DFT results

| Compound | System | Method | Remark | Segregation energy relative to the most stable site in bulk CoSi2 (negative if bound) [eV] |
|---|---|---|---|---|
| interstitial C at the Σ17 (1 -5 5)/(-7 -1 1) asymmetric grain boundary (61.9°) in fluorite CoSi2 | site no. 56 of 107 in order of increasing energy from a machine-learning potential, 0.99 solutes per nm² | RPBE | not checked against measurements; may depend on the cell's size | 0.55 |